* ZrScAu2 [P4mm]: r²SCAN (remark: doubtful: the cell and its end members may not have kept one structure) energy of mixing from ZrAu and ScAu in the P4/nmm structure 50.60 meV/atom
* NaMgCuF6 [P312]: vdW-DF-C09 (remark: without LO-TO splitting) top optical phonon 469 cm-1
* H2BiSbS4 [Cm]: rVV10 density 4.082 g/cm³, mean distance to the nearest neighbour 1.977 Å, lattice constant a 16.18 Å, lattice constant b 4.084 Å, lattice constant c 5.675 Å, β of the conventional cell 90.67 °
* ordered Hg0.125Zn0.875Te [P3m1]: GGA-PBEsol hole mass (harmonic mean over directions) 0.222 m_e, shear modulus (Hill average) 22.22 GPa, Young's modulus (Hill average) 57.89 GPa, elastic constant C11 79.79 GPa, elastic constant C12 36.12 GPa